Computed values

r²SCAN gives an extra H₂O molecule, whole or dissociated into two OH groups, in amorphous Ga-Zn oxide (Ga:Zn = 1:1) (at a site beside a void where it rests at charge 0 as two hydroxyls, with O bonded to Ga at 1.92 Å, Zn at 2.12 Å, and O bonded to Zn at 2.07 Å, Zn at 2.13 Å, Zn at 2.20 Å) (remark: a learned potential made the glass; not checked against measurements, and a related check on crystals missed; one site in one model; includes a lasting rearrangement of the glass) an energy of two hydroxyls relative to the intact molecule of -0.71 eV.